formula; symmetry; theory; K0 [GPa]
Pt3PdNi4; P4mm; GGA-PBEsol; 242
ordered Si0.5Ge0.5; #156; r²SCAN; 84